crystal & symmetry & case & functional & remark & result \\
\hline
Th3N4 & R-3m & - & r²SCAN+SOC & - & undoped Seebeck coefficient with scattering by density of states (900 K) 194 μV/K \\
SrP2O6 & P21/c & p-type transport & r²SCAN+SOC & The holes are so heavy that they may hop rather than move in bands, which the calculation assumes & Seebeck coefficient at 900 K (doping 1e+18 per cm³) 833 μV/K; Seebeck coefficient at 900 K (doping 1e+19 per cm³) 634 μV/K; Seebeck coefficient at 900 K (doping 1e+20 per cm³) 436 μV/K; Seebeck coefficient at 900 K (doping 1e+21 per cm³) 237 μV/K \\
BiPO4 & P21/m & - & r²SCAN & - & static dielectric constant 22.5 \\
LaIn3S6 & P21/m & - & r²SCAN & - & static dielectric constant 20.9 \\
Cu4TiS4 & I-42m & evaluated at temperature T = 600 K & r²SCAN & - & frequency below which heat is carried in 100 nm grains (50%) 47 cm-1; frequency below which heat is carried in 100 nm grains (90%) 73 cm-1 \\
Ba2MgH6 & P-3m1 & evaluated at temperature T = 300 K & r²SCAN & - & lattice thermal conductivity within one 100 nm grain (a) 3.2 W/(m K); lattice thermal conductivity within one 100 nm grain (b) 3.2 W/(m K); lattice thermal conductivity within one 100 nm grain (c) 4.1 W/(m K) \\
Bi2Sn4Se7 & C2/m & - & HSE06+SOC & - & undoped Seebeck coefficient with scattering by density of states (300 K) -17 μV/K; undoped Seebeck coefficient with scattering by density of states (600 K) -31 μV/K; undoped Seebeck coefficient with scattering by density of states (900 K) -36 μV/K \\
enargite-type Cu3SbS4 & - & 3d core orbital of antimony, reference: antimony, in space group 166 & r²SCAN & - & binding energy from the Fermi level 529.44 eV; binding energy shift 1.24 eV; initial state part of the shift 1.15 eV; screening part of the shift 0.09 eV \\